Calculated properties

Zn2MoO4(TeO3) (space group P21)
functional: r²SCAN
average net Bader charge per Zn atom: 1.42 e
average net Bader charge per Mo atom: 2.74 e
average net Bader charge per Te atom: 2.39 e
average net Bader charge per O atom: -1.14 e

neptunium fluoride (NpF₄) (space group C2/c)
functional: r2SCAN+U
average net Bader charge per Np atom: 2.92 e
average net Bader charge per F atom: -0.73 e

Cl₂F₂MnTl₂ (space group I4/mmm)
functional: r2SCAN+U+rVV10
average net Bader charge per Tl atom: 0.78 e
average net Bader charge per Mn atom: 1.58 e
average net Bader charge per Cl atom: -0.73 e
average net Bader charge per F atom: -0.85 e

MnO₄P (space group P-1)
functional: r2SCAN+U
average net Bader charge per Mn atom: 1.93 e
average net Bader charge per P atom: 3.89 e
average net Bader charge per O atom: -1.45 e

lanthanum iron platinum arsenide (La₂FePt₃As₄) (space group P-4m2)
functional: r²SCAN
average net Bader charge per La atom: 1.64 e
average net Bader charge per Fe atom: 0.39 e
average net Bader charge per Pt atom: -0.85 e
average net Bader charge per As atom: -0.28 e

rubidium neptunium sulfide (Rb₂Np₂S₅) (space group Cmce)
functional: r2SCAN+rVV10
average net Bader charge per Rb atom: 0.81 e
average net Bader charge per Np atom: 2.02 e
average net Bader charge per S atom: -1.13 e

barium beryllium fluoride (BaBeF₄) (space group Pnma)
functional: r²SCAN
average net Bader charge per Ba atom: 1.77 e
average net Bader charge per Be atom: 1.78 e
average net Bader charge per F atom: -0.89 e

LiMg₂Tl intermetallic (space group Fm-3m)
functional: r²SCAN
average net Bader charge per Li atom: 0.85 e
average net Bader charge per Mg atom: 1.36 e
average net Bader charge per Tl atom: -3.58 e

SrPdGa₃ intermetallic (space group I4mm)
functional: r²SCAN
average net Bader charge per Sr atom: 1.38 e
average net Bader charge per Pd atom: -1.02 e
average net Bader charge per Ga atom: -0.12 e

ordered AuBr₁.₅Cl₀.₅ (space group P-1)
functional: r2SCAN+rVV10
average net Bader charge per Au atom: 0.42 e
average net Bader charge per Br atom: -0.16 e
average net Bader charge per Cl atom: -0.38 e

lanthanum tin arsenide (La₄Sn₂As) (space group I-42d)
functional: r²SCAN
average net Bader charge per La atom: 1.36 e
average net Bader charge per Sn atom: -1.83 e
average net Bader charge per As atom: -1.78 e

TiV₄Cr intermetallic (space group P2₁/m)
functional: r²SCAN
average net Bader charge per Ti atom: 0.89 e
average net Bader charge per V atom: -0.05 e
average net Bader charge per Cr atom: -0.70 e

strontium tantalum oxide (Sr₃Ta₂O₈) (space group C2/c)
functional: r²SCAN
average net Bader charge per Sr atom: 1.63 e
average net Bader charge per Ta atom: 2.93 e
average net Bader charge per O atom: -1.34 e

Al₃B₄O₁₂Pb (space group R32)
functional: r²SCAN
average net Bader charge per Pb atom: 1.76 e
average net Bader charge per Al atom: 2.61 e
average net Bader charge per B atom: 2.43 e
average net Bader charge per O atom: -1.61 e

Ni₂CuZn₈ intermetallic (space group C2/m)
functional: r²SCAN
average net Bader charge per Ni atom: -0.31 e
average net Bader charge per Cu atom: -0.22 e
average net Bader charge per Zn atom: 0.11 e

CdFe3(CO3)4 (space group P1)
functional: r2SCAN+U
average net Bader charge per Cd atom: 1.44 e
average net Bader charge per Fe atom: 1.56 e
average net Bader charge per C atom: 2.39 e
average net Bader charge per O atom: -1.31 e

Bi4TaO8Cl (space group P4/mmm)
functional: r²SCAN
average net Bader charge per Bi atom: 1.95 e
average net Bader charge per Ta atom: 3.05 e
average net Bader charge per O atom: -1.26 e
average net Bader charge per Cl atom: -0.78 e

double perovskite Ba₂ILiO₆
functional: r²SCAN
average net Bader charge per Li atom: 0.93 e
average net Bader charge per Ba atom: 1.62 e
average net Bader charge per I atom: 3.59 e
average net Bader charge per O atom: -1.29 e

Zr₃Fe₄Sn₄ intermetallic (space group Pnma)
functional: r²SCAN
average net Bader charge per Zr atom: 1.31 e
average net Bader charge per Fe atom: -0.20 e
average net Bader charge per Sn atom: -0.78 e

rubidium thallium copper iodide (RbTlCu₂I₄) (space group I222)
functional: r2SCAN+rVV10
average net Bader charge per Rb atom: 0.82 e
average net Bader charge per Tl atom: 0.61 e
average net Bader charge per Cu atom: 0.30 e
average net Bader charge per I atom: -0.51 e

AuSn₂ intermetallic (space group Pnnm)
functional: r²SCAN
average net Bader charge per Au atom: -1.00 e
average net Bader charge per Sn atom: 0.50 e

LaSc₅Zn₆ intermetallic (space group Immm)
functional: r²SCAN
average net Bader charge per La atom: 1.02 e
average net Bader charge per Sc atom: 1.43 e
average net Bader charge per Zn atom: -1.36 e

NaLi2AlH6 (space group R3)
functional: r²SCAN
average net Bader charge per Na atom: 0.84 e
average net Bader charge per Li atom: 0.88 e
average net Bader charge per Al atom: 2.37 e
average net Bader charge per H atom: -0.83 e

scandium aluminum boride (ScAlB₄) (space group Pbam)
functional: r²SCAN
average net Bader charge per Sc atom: 1.64 e
average net Bader charge per Al atom: 2.28 e
average net Bader charge per B atom: -0.98 e